* Al(CH2CHCH2)I2 adsorbed on Al/Rh-terminated RhAl(110): detailed balance with unit sticking on optB88-vdW//rev-vdW-DF2 (remark: the same calculation in rev-vdW-DF2 missed its lab check on binding energies; some starts fell apart, so it may be short-lived) log10(k_des/s⁻¹) at 200 °C -16.7, log10(k_des/s⁻¹) at 300 °C -10.5, log10(k_des/s⁻¹) at 400 °C -6.2
* atomic I on the mixed Si/Ti-terminated Ti5Si3(0001) surface: detailed balance with unit sticking on r2SCAN+rVV10//rev-vdW-DF2 (remark: the same calculation in rev-vdW-DF2 missed its lab check on binding energies; run without spin, with rev-vdW-DF2's change with spin added; the program warned about an electronic state) log10(k_des/s⁻¹) at 200 °C -30.0, log10(k_des/s⁻¹) at 300 °C -22.3, log10(k_des/s⁻¹) at 400 °C -16.9
* Ru(CH2CHCHCH2)(CO)3 adsorbed on Ru(0001): detailed balance with unit sticking on optB88-vdW//rev-vdW-DF2 (remark: the same calculation in rev-vdW-DF2 missed its lab check on binding energies) log10(k_des/s⁻¹) at 200 °C -23.8, log10(k_des/s⁻¹) at 300 °C -16.2, log10(k_des/s⁻¹) at 400 °C -10.9
* MoO2Br2(ads) on Mo3Si(110) with Si termination: detailed balance with unit sticking on optB88-vdW//rev-vdW-DF2 (remark: the same calculation in rev-vdW-DF2 missed its lab check on binding energies) log10(k_des/s⁻¹) at 200 °C -16.2, log10(k_des/s⁻¹) at 300 °C -10.1, log10(k_des/s⁻¹) at 400 °C -5.9
* SiI2 adsorbed on Mo(111): detailed balance with unit sticking on RPBE//rev-vdW-DF2 (remark: the same calculation in rev-vdW-DF2 missed its lab check on binding energies) log10(k_des/s⁻¹) at 200 °C -15.1, log10(k_des/s⁻¹) at 300 °C -9.5, log10(k_des/s⁻¹) at 400 °C -5.6
* AlH(CH3)Br on the Al/Sc-terminated (111) surface of Al3Sc: detailed balance with unit sticking on optB88-vdW//rev-vdW-DF2 (remark: the same calculation in rev-vdW-DF2 missed its lab check on binding energies; some starts fell apart, so it may be short-lived) log10(k_des/s⁻¹) at 200 °C -1.2, log10(k_des/s⁻¹) at 300 °C 2.0, log10(k_des/s⁻¹) at 400 °C 4.2
* adsorbed SiF4 on the Mo–Si-terminated t-MoSi2(110) surface (t = tetragonal): detailed balance with unit sticking on optB88-vdW//rev-vdW-DF2 (remark: the same calculation in rev-vdW-DF2 missed its lab check on binding energies) log10(k_des/s⁻¹) at 200 °C 11.7, log10(k_des/s⁻¹) at 300 °C 12.1, log10(k_des/s⁻¹) at 400 °C 12.4
* SiH4 adsorbate on W(110): detailed balance with unit sticking on rev-vdW-DF2 (remark: this method missed its lab check on binding energies) log10(k_des/s⁻¹) at 200 °C -12.5, log10(k_des/s⁻¹) at 300 °C -7.5, log10(k_des/s⁻¹) at 400 °C -4.1
* CH3NC(CH3)NCH2 adsorbate on Rh(111): detailed balance with unit sticking on rev-vdW-DF2 (remark: this method missed its lab check on binding energies) log10(k_des/s⁻¹) at 200 °C -12.7, log10(k_des/s⁻¹) at 300 °C -7.2, log10(k_des/s⁻¹) at 400 °C -3.4
* SiClF3 adspecies on the Si termination of C54 TiSi2(111): detailed balance with unit sticking on rev-vdW-DF2 (remark: this method missed its lab check on binding energies) log10(k_des/s⁻¹) at 200 °C 13.5, log10(k_des/s⁻¹) at 300 °C 13.8, log10(k_des/s⁻¹) at 400 °C 13.9
* O2 on the Co/Si-terminated (110) surface of CoSi2: detailed balance with unit sticking on RPBE//rev-vdW-DF2 (remark: the same calculation in rev-vdW-DF2 missed its lab check on binding energies) log10(k_des/s⁻¹) at 200 °C -8.7, log10(k_des/s⁻¹) at 300 °C -4.4, log10(k_des/s⁻¹) at 400 °C -1.4
* Al(CH3)ClF adsorbed on Al-terminated Al3Ta(110): detailed balance with unit sticking on optB88-vdW//rev-vdW-DF2 (remark: the same calculation in rev-vdW-DF2 missed its lab check on binding energies) log10(k_des/s⁻¹) at 200 °C -3.7, log10(k_des/s⁻¹) at 300 °C 0.0, log10(k_des/s⁻¹) at 400 °C 2.5
* SiCl(CH3)3 adsorbate on Ir(111): detailed balance with unit sticking on rev-vdW-DF2 (remark: this method missed its lab check on binding energies) log10(k_des/s⁻¹) at 200 °C 9.9, log10(k_des/s⁻¹) at 300 °C 10.8, log10(k_des/s⁻¹) at 400 °C 11.5
* surface-bound Al(N(CH3)2)2F on Al3Ti(110) with aluminum termination: detailed balance with unit sticking on optB88-vdW//rev-vdW-DF2 (remark: the same calculation in rev-vdW-DF2 missed its lab check on binding energies) log10(k_des/s⁻¹) at 200 °C -9.8, log10(k_des/s⁻¹) at 300 °C -4.6, log10(k_des/s⁻¹) at 400 °C -1.0
* CH2NH(ads) on TaSi2(10-12) with Si termination: detailed balance with unit sticking on optB88-vdW//rev-vdW-DF2 (remark: the same calculation in rev-vdW-DF2 missed its lab check on binding energies; the surface itself rearranges) log10(k_des/s⁻¹) at 200 °C -3.2, log10(k_des/s⁻¹) at 300 °C 0.5, log10(k_des/s⁻¹) at 400 °C 3.0
* CH3(ads) on RuAl(100) with Al termination: detailed balance with unit sticking on rev-vdW-DF2 (remark: this method missed its lab check on binding energies) log10(k_des/s⁻¹) at 200 °C -8.4, log10(k_des/s⁻¹) at 300 °C -4.3, log10(k_des/s⁻¹) at 400 °C -1.4